| compound | symmetry | functional | result |
|---|---|---|---|
| orthorhombic C₁₄H₁₀CdN₆Zn | Cccm, no. 66 | r2SCAN+rVV10 | electron effective mass along the b axis 5.5 mₑ; c-axis electron effective mass 8.2 mₑ; m_e*[100] 12 mₑ |
| orthorhombic C₅H₄O₂ | Pna2₁, no. 33 | r2SCAN+rVV10 | electron effective mass along the b axis 1.6 mₑ; m_e*[100] 2.3 mₑ; c-axis electron effective mass 9.1 mₑ |
| orthorhombic AgPS | Pnma, no. 62 | DFT-r2SCAN | electron effective mass along the b axis 0.16 mₑ; c-axis electron effective mass 3.0 mₑ; m_e*[100] 9.7 mₑ |
| monoclinic Na₃BN₂ | P2₁/c, no. 14 | DFT-r2SCAN | electron effective mass at 7° from the c axis 0.40 mₑ; electron effective mass along the b axis 0.48 mₑ; m_e* at 7° from the (100) plane normal 0.52 mₑ |
| monoclinic Cs₂Sc₂TiS₆ | C2/m, no. 12 | r2SCAN+rVV10 | electron effective mass along the b axis 0.88 mₑ; m_e* at 4° from the (100) plane normal 1.4 mₑ; electron effective mass at 4° from the c axis 3.8 mₑ |
| tetragonal NiSb₂O₆ | P4₂/mnm, no. 136 | r2SCAN+U | electron effective mass in the ab plane 0.30 mₑ; c-axis electron effective mass 0.26 mₑ |
| trigonal Ba₂SnTe₃ | P3̄m1, no. 164 | r2SCAN+rVV10 | electron effective mass in the ab plane 0.25 mₑ; c-axis electron effective mass 2.8 mₑ |
| In3SbTe6 | P21/m | r2SCAN+rVV10 | electron effective mass along a direction 10° from [100] 0.18 mₑ; electron effective mass along the b axis 0.22 mₑ; electron m* at 10° relative to the a–b plane normal 0.42 mₑ |
| RbNdSeS | R3m | r2SCAN+rVV10 | electron effective mass in the ab plane 0.49 mₑ; c-axis electron effective mass 0.71 mₑ |
| monoclinic CdGe₂Br₆ | C2/m, no. 12 | r2SCAN+rVV10 | electron effective mass along the b axis 0.28 mₑ; effective mass of electrons at an angle of 21° to [101] 0.44 mₑ; effective mass of electrons at an angle of 3° to [101̄] 2.3 mₑ |
| YAgS2 | Pnma | DFT-r2SCAN | electron effective mass along the b axis 0.46 mₑ; m_e*[100] 0.60 mₑ; c-axis electron effective mass 0.70 mₑ |
| monoclinic Ag₄SBr₂ | P2₁/m, no. 11 | r2SCAN+rVV10 | m_e*[100] 0.33 mₑ; electron effective mass along the b axis 0.43 mₑ; effective mass of electrons along the ab-plane normal 0.60 mₑ |
| monoclinic LaMnO₄ | P2₁/c, no. 14 | r2SCAN+U | m_e* at 5° from the (100) plane normal 1.9 mₑ; electron effective mass at 5° from the c axis 10 mₑ; electron effective mass along the b axis 11 mₑ |
| RbCoO2 | I-42d | r2SCAN+U | electron effective mass in the ab plane 2.5 mₑ; c-axis electron effective mass 2.4 mₑ |
| LaCuNb2O7Br | P4/mmm | DFT-r2SCAN | electron effective mass in the ab plane 1.2 mₑ; c-axis electron effective mass 3.5 mₑ |
| KSnMoF6 | P3 | r2SCAN+U | electron effective mass in the ab plane 0.88 mₑ; c-axis electron effective mass 1.5 mₑ |